r²SCAN+rVV10 run on Cs3Zr7BCl20 (R-3c) finished: enthalpy of formation = -2.24 eV per atom
r2SCAN meta-GGA run on cubic Nb3Ag (Pm-3n) finished: density = 9.00 g cm⁻³, energy above the convex hull of competing phases = 195 meV atom⁻¹, crystal binding energy relative to isolated atoms = 5.35 eV per atom, total density of states (TDOS) at EF = 1.20 per eV per atom
r²SCAN+U run on orthorhombic Ba6Zn2MnHfMo2O18 (Immm) finished: elastic shear modulus = 68 GPa, Young's modulus = 176 GPa
r²SCAN+rVV10 run on tetragonal BeGa2GeAs4 (I-4) finished: density = 5.15 g cm⁻³, energy above the convex hull of competing phases = 4 meV atom⁻¹, crystal binding energy relative to isolated atoms = 3.62 eV per atom
r²SCAN+U run on triclinic Mo3(P2O7)2 (P-1) finished: bulk elastic modulus = 88 GPa
r²SCAN+rVV10 run on hexagonal Na3Al2H6F3 (P6_3/m) finished: enthalpy of formation = -1.25 eV per atom
RPBE run on cubic HoPd3S4 (211) (Pm-3n) finished: E_ads(O) from RPBE = 0.76 eV, RPBE Ead(CO) = -0.86 eV, RPBE adsorption energy difference ΔE_O − ΔE_CO = 1.63 eV
r2SCAN meta-GGA run on WSi2P4 (R3m), (0001) surface finished: IP = 5.20 eV
r²SCAN+rVV10 run on Bi2CuHf4S11Cl (P21/m) finished: enthalpy of formation = -1.30 eV per atom
r²SCAN+rVV10 run on monoclinic LiBaMgSiN3 (C2/m) finished: enthalpy of formation = -1.12 eV per atom
r2SCAN meta-GGA run on orthorhombic Na3Fe6Co18SiP14 (Cmm2) finished: atomic volume = 12.2 A^3/atom
r2SCAN meta-GGA run on tetragonal V5B2HS (001) (I4/mcm) finished: vacuum work function = 4.22 eV
r2SCAN meta-GGA run on tetragonal HfZrFe4Si2 (P4/mmm) finished: atomic volume = 12.7 A^3/atom
r²SCAN+rVV10 run on tetragonal LiSmSi (P4/nmm) (remark: 4f moments left out) finished: net magnetic moment μ = 0.00 μB/atom
HSE06 hybrid DFT run on Mn2Cr(BO3)3 (C2/c) (remark: the magnetic order is undecided) finished: maximum atomic magnetic moment μ_max = 3.31 μ_B, saturation magnetisation μ_0M_s = 0.00 T
r2SCAN meta-GGA run on Y2CdGa3Ge (P21/m) finished: atomic volume = 20.9 A^3/atom
r2SCAN meta-GGA run on Hg2CdZnS4 (P2221) finished: atomic volume = 24.1 A^3/atom
r2SCAN meta-GGA run on monoclinic V9Te8 (Pm) (remark: the magnetic order is undecided) finished: maximum atomic magnetic moment μ_max = 2.19 μ_B, saturation magnetisation μ_0M_s = 0.00 T, Fermi-level spin polarization magnitude = 0.00 %
r²SCAN+rVV10 run on monoclinic BiGaS3 (Cm) finished: atomic volume = 24.9 A^3/atom
r2SCAN meta-GGA run on trigonal AgSbTeO6 (P-31c) finished: density = 6.06 g cm⁻³, energy above the convex hull of competing phases = -23 meV atom⁻¹, crystal binding energy relative to isolated atoms = 3.82 eV per atom
r2SCAN meta-GGA run on tetragonal Nb4VBi2 (I4/mmm) finished: elastic shear modulus = 21 GPa, Young's modulus = 55 GPa
r²SCAN+rVV10 run on cubic Mg3Hg4Si3S13 (111) (P-43n) (remark: perhaps lowered by a distortion) finished: surface energy γ = 0.22 J/m^2
r2SCAN meta-GGA run on orthorhombic CoPtP (012) (Pnma), without spin polarization finished: surface energy γ = 1.58 J/m^2
r2SCAN meta-GGA run on triclinic Zn3Ta4O13 (011) (P-1) finished: surface energy γ = 0.78 J/m^2